We ran PBEsol on a single Ni atom adsorbed on Ru(10-10) and found that its nearest Ru neighbor distance at the minimum-energy binding site is 2.44 angstrom, its adatom z coordinate at its ground-state site, with the clean surface's topmost atom at z = 0 is 1.36 angstrom, its Bader charge q in the most favorable site is 0.03 e and its magnitude of the adatom's Hirshfeld magnetic moment (spin only) at the lowest-energy site is 0.00 μB.